DFT results

Calculations on Sr₂Ca₂Mg intermetallic [I4/mmm, No. 139] with r2SCAN+rVV10 yield a theoretical electronic band gap of 0.0 eV.
Calculations on the barium niobium oxide Ba₄Nb₂O₉ [P321, No. 150] with derived from HSE06, and from the study of self-trapping (r2SCAN, with the carrier's self-interaction removed), with any spin-orbit correction yield a theoretical band gap (including any spin-orbit correction) minus the self-trapped electron level depth of 3.53 eV.
With DFT-r2SCAN, we obtain for P as a dilute alloying solute in lanthanum iridium silicide LaIrSi₃ [I4mm, No. 107] a dilute heat of solution of P of -0.84 eV, a solution energy of P at the solubility limit of 0.53 eV, a lattice volume change per dissolved phosphorus atom of 0.5 Å^3 and a ΔH_sol(saturation) − ΔH_sol(elemental reference) of 1.37 eV.
With r2SCAN+U, we obtain for a neutral V vacancy in SnVO4 [Cmmm] (V-rich) a formation enthalpy of 8.4 eV.